Computed values

(10-10) MgSc2B6 surface (space group P6/mmm), 9.3 Å film | DFT-r2SCAN | mean distance to the nearest neighbour 1.958 Å | distance between the film's outermost nuclei 7.986 Å | shortest distance between two atoms 1.594 Å
In2PAs (space group Pmn21), (100) surface, 4.2 Å film | DFT-HSE06 | mean distance to the nearest neighbour 2.527 Å | distance between the film's outermost nuclei 2.828 Å | shortest distance between two atoms 2.482 Å